Within optB88-vdW//r2SCAN+rVV10, butylamine adsorbed on a-SiO2 (4.1 OH/nm²) (supercell area of 1.45 nm²) (remark: not checked against measurements; one patch of a glass that a learned potential made; the slab has a lower form) is found to have an adsorption energy for molecular (undissociated) adsorption, negative if favorable of -1.50 eV.